Computed values

With HSE06 on r²SCAN geometries, we obtain for an In atom (bonded to 6 O; 3.29 Å from the defect) at an O vacancy (charge +2; the missing O was bonded to 3 In and 1 Zn; nearest metals Zn at 2.0 Å, In at 2.4 Å, In at 2.5 Å, In at 2.6 Å and In at 3.3 Å) in In-Zn-O in the amorphous phase (In:Zn at. ratio 2:1) (remark: such values missed their lab check, which had only other elements; a learned potential made the glass) a ¹¹⁵In nuclear quadrupole coupling constant (C_Q) of -99 MHz. With HSE06 on r²SCAN geometries, we obtain for an In atom (bonded to 4 O; 3.21 Å from the defect) at an O vacancy (charge 0; the missing O was bonded to 2 In and 1 Ga; nearest metals In at 1.6 Å, Ga at 1.6 Å, In at 2.3 Å, In at 3.2 Å and Ga at 3.5 Å) in amorphous In-Ga oxide (In:Ga = 3:1) (remark: such values missed their lab check, which had only other elements; a learned potential made the glass) a ¹¹⁵In nuclear quadrupole coupling constant (C_Q) of -222 MHz. Calculations on an In atom (bonded to 5 O; to 6 O without the defect; 2.68 Å from the defect) at interstitial H (charge -1; as H on metal; nearest metals In at 1.7 Å, Ga at 2.6 Å, In at 2.7 Å, Ga at 2.8 Å and Zn at 2.8 Å) in amorphous In-Ga-Zn oxide (In:Ga:Zn = 1:4:1) with HSE06 on r²SCAN geometries (remark: such values missed their lab check, which had only other elements; a learned potential made the glass; usually not the lowest form at this charge) yield a ¹¹⁵In nuclear quadrupole coupling constant (C_Q) of -122 MHz. Calculations on an In atom (bonded to 6 O; 3.44 Å from the defect) at an O vacancy holding two H (charge 0; as two H on metals; the missing O was bonded to 4 In; nearest metals In at 2.1 Å, In at 2.2 Å, In at 2.4 Å, In at 2.9 Å and In at 3.9 Å) in glassy In2O3 with HSE06 on r²SCAN geometries (remark: such values missed their lab check, which had only other elements; a learned potential made the glass) yield a ¹¹⁵In nuclear quadrupole coupling constant (C_Q) of 110 MHz. Calculations on an In atom (bonded to 6 O; to 5 O without the defect; 3.48 Å from the defect) at an O vacancy (charge +2; the missing O was bonded to 2 In and 2 Ga; nearest metals In at 2.0 Å, Ga at 2.3 Å, Ga at 2.4 Å, In at 2.5 Å and In at 3.5 Å) in amorphous In-Ga oxide (In:Ga = 1:2) with r²SCAN (remark: such values missed their lab check, which had only other elements; a learned potential made the glass; the sign means little, as η is near 1) yield a ¹¹⁵In nuclear quadrupole coupling constant (C_Q) of 167 MHz and an asymmetry parameter of the nuclear quadrupole interaction of 0.99. Calculations on an In atom (bonded to 5 O at 2.07 to 2.53 Å) in In-Ga-O in the amorphous phase (In:Ga at. ratio 2:1) (defect-free, quenched sample 4) with r²SCAN (remark: such values missed their lab check, which had only other elements; a learned potential made the glass) yield a ¹¹⁵In nuclear quadrupole coupling constant (C_Q) of 142 MHz and an asymmetry parameter of the nuclear quadrupole interaction of 0.60. Calculations on an In atom (bonded to 6 O; 3.35 Å from the defect) at interstitial H (charge -1; as a hydroxyl; nearest metals Ga at 2.3 Å, Ga at 2.6 Å, In at 2.6 Å, Ga at 2.6 Å and In at 2.7 Å) in In-Ga-O in the amorphous phase (In:Ga at. ratio 1:1) with LAK on r²SCAN geometries (remark: such values missed their lab check, which had only other elements; a learned potential made the glass; metals trap two of the electrons, and in HSE06 such forms are almost never as stable as charge +1; includes a lasting rearrangement of the glass) yield a ¹¹⁵In nuclear quadrupole coupling constant (C_Q) of -123 MHz. Calculations on an In atom (bonded to 5 O at 2.07 to 2.24 Å) in amorphous In-Ga-Zn oxide (In:Ga:Zn = 2:1:3) (defect-free, quenched sample 4) with r²SCAN (remark: such values missed their lab check, which had only other elements; a learned potential made the glass) yield a ¹¹⁵In nuclear quadrupole coupling constant (C_Q) of 241 MHz and an asymmetry parameter of the nuclear quadrupole interaction of 0.61.